DFT results

## MnFe2Ge3 (space group Cmmm)
r2SCAN meta-GGA results
bulk elastic modulus: 106 GPa

## NdNi3Ga2 (space group P-62m)
r2SCAN meta-GGA results
bulk elastic modulus: 122 GPa